Calculated properties

compound  symmetry  system  functional  remark  result
hydroxylated α-Al2O3(0001), with 15.3 bridging OH per nm²  -  Ru atom (in a molecule with no bond to the surface; bonded to 10 C) of intact adsorbed Ru(EtCp)2, coverage 0.73 per nm²  PBEsol ΔSCF on r2SCAN+rVV10 geometries  its lab check passed, but had no case like this; its calibration, in a metal, may not carry over; less sure for a transition metal in a compound  EB(Ru 3d5/2) (adsorbate-free surface E_vac = 0, calibrated to one experimental line) 284.62 eV
gas-phase dissociation BBr3(NHMe2)⁻ (in loosely held pieces) → BBr3⁻ + HNMe2  -  -  ωB97M-V//ωB97X-D3(BJ)  not checked against measurements  energy change on dissociation at 0 K 1.07 eV
octafluorocyclobutane adsorbed on fluorinated rutile TiO2(110), with 5.2 terminal F and 5.2 bridging F per nm²  -  0.87 intact molecules per nm²  rev-vdW-DF2//r2SCAN+rVV10  not checked against measurements; depends on the slab's thickness; the surface is metastable, as it has a lower form  adsorption energy E_ads (negative = exothermic) -0.27 eV
aqueous F⁻ attack on the Si-H bond of Si(SiH₃)F₂-H, a cluster model of silicon, in the presence of NH₄⁺  -  3 more waters included explicitly, 1 mol dm⁻³ etchant with its components already associated, proceeds associatively  r2SCAN-D4/SMD//B3LYP-D4  this method missed its lab check  Gibbs energy change ΔG for forming the prereaction complex from the separated reactants at 25 °C 26.4 kJ/mol; Gibbs energy of the first transition state relative to the separated reactants (Si-F forms and Si-O forms, 25 °C) 51.6 kJ/mol; Gibbs free energy change for forming the intermediate adduct from the separated reactants at 25 °C 15.4 kJ/mol; Gibbs free energy of TS2 (Si–H cleavage and 3 H transfers) relative to the separated reactants at 25 °C 45.2 kJ/mol; Gibbs free energy of the product complex relative to the separated reactants at 25 °C -110.1 kJ/mol
non-crystalline In–Ga–Zn oxide with [In]:[Ga]:[Zn] = 1:4:1  -  O atom (of those within 4 Å) whose 1s level changes most at an O vacancy (charge 0)  r2SCAN with a full core hole  such values missed their lab check; a learned potential made the glass; some sites may ionize in a larger cell; some sites include a lasting rearrangement of the glass  O K-edge XAS centroid (528–548 eV, 1 eV broadening, calibrated to the measured ZnO peak), averaged over the 8 sites bonded to 1 In and 2 Ga 538.61 eV; centre of gravity of the oxygen K-edge absorption spectrum over 528–548 eV, with 1 eV broadening and calibration to the measured peak of ZnO, averaged across the 3 sites with 1 In, 1 Ga and 1 Zn as bonded neighbours 538.73 eV; E_onset(defect) − E_onset(defect-free) for the O K edge of the same atom, averaged over 32 sites -0.29 eV; change in onset energy of an atom's O K-edge absorption on introducing the defect, lowest of 32 sites -1.13 eV; shift in the O K-edge onset energy relative to the same atom in the defect-free structure, highest value among 32 sites 0.78 eV; standard deviation (1σ) of the O K-edge absorption onset shift over 32 sites 0.38 eV
In_Si near the Si₃N₄/Si(001) interface  -  z = 3.9 Å into Si, with z = 0 at interface 1  r²SCAN  one site in one model; one charge is only metastable; the same calculation in HSE06 missed its lab check  defect level (+1/0) above EV of silicon -0.02 eV
amorphous In-Ga oxide (In:Ga = 2:1)  -  In atom (bonded to 6 O; to 5 O without the defect; 2.61 Å from the defect) at an O vacancy holding two H (charge +2; as one H on metal and a hydroxyl; the missing O was bonded to 2 In and 2 Ga; nearest metals Ga at 1.8 Å, Ga at 1.9 Å, In at 2.7 Å, In at 3.2 Å and Ga at 3.5 Å)  HSE06 on r2SCAN geometries  such values missed their lab check, which had only other elements; a learned potential made the glass; includes a lasting rearrangement of the glass  ¹¹⁵In quadrupolar coupling constant C_Q 197 MHz
cubic C  Fd3̄m  (311) cleavage, cut across the 0.80 Å interlayer gap  r²SCAN  -  traction at a rigid opening displacement of 1.05 Å 83.7 GPa; traction at a rigid opening displacement of 1.4 Å 20.9 GPa; traction at a rigid opening displacement of 1.9 Å 0.11 GPa; traction at a rigid opening displacement of 2.6 Å 0.32 GPa; traction at a rigid opening displacement of 3.6 Å 0.37 GPa